Calculated properties

Task: estimate the LDA result for the (100) surface of SrAu2Zn2 in P4/nmm (4.5 Å film) (remark: doubtful: the k-mesh, or the interpolation on it, may be too coarse).
Answer: density of states within about 0.2 eV of the Fermi energy 0.337 states/eV per atom

Task: estimate the HSE06 result for the (100) surface of Mg2LaZn2 in I4/mmm (4.3 Å film) (remark: doubtful: it includes the strain energy of another functional's geometry).
Answer: specific surface energy 0.94 J m⁻²

Q: What does BEEF-vdW give for the (110) surface of Sc3Ir2Cu in P4/mmm (8.9 Å film)?
A: The electron work function is 4.01 eV.

Task: estimate the rVV10 result for TaWSe4 in Pmma.
Answer: average volume per atom 22.1 Å^3/atom

Q: What does PBEsol give for a (11-20) slab of AlGaPd6Ba2 in R-3 (film 10.0 angstroms in thickness)?
A: The calculated bandgap energy is 0.00 eV.

Q: What does PBEsol give for neutral antisite Hf on the Mg sublattice in MgHfO3 (magnesium hafnate) in R-3 (pure-element reservoirs, 40-atom supercell)?
A: The formation enthalpy is 2.20 eV.

Task: estimate the r2SCAN result for a (110) slab of Ni3Pd2Co2 in Imm2 (film 10.4 angstroms in thickness).
Answer: specific surface energy 1.78 J m⁻²

Q: What does PBEsol give for a Be atom occupying an Al lattice site in B8 aluminium arsenide (1/18 substitution)?
A: The ΔE_sub is 1.10 eV.